First-principles data

Q: What does PBEsol ΔSCF on r2SCAN+rVV10 geometries give for a surface Co atom (bonded to H and 9 Co; level with the adsorbate-free surface's top heavy atom; one of 2 alike) beside reacted BuSH (split into C4H9S (on Co) and H (on Co)) on bare (0001)-oriented cobalt surface (θ = 1.19 nm⁻²) (remark: its lab check passed, but had no case like this; its calibration, in a metal, may not carry over; other products may be lower; about the mean of a spin-split line)?
A: The binding energy of the Co 2p3/2 photoemission line (zero at the Fermi level, calibrated using one measured line) is 778.22 eV.

Task: estimate the PBEsol ΔSCF on r2SCAN+rVV10 geometries result for a surface Co atom (bonded to 7 Si, and to Cl of the adsorbate; 0.5 Å below the adsorbate-free surface's top heavy atom) beside reacted InCl3 (split into Cl2In (on Co and Si) and Cl (on Co and Si)) on adsorbate-free (111) surface of CoSi₂ with Si/Co/Si as its top three atomic layers (θ = 0.91 nm⁻²) (remark: its lab check passed, but had no case like this; its calibration, in a metal, may not carry over; other products may be lower).
Answer: binding energy of the Co 2p3/2 photoemission line (zero at the Fermi level, calibrated using one measured line) 778.36 eV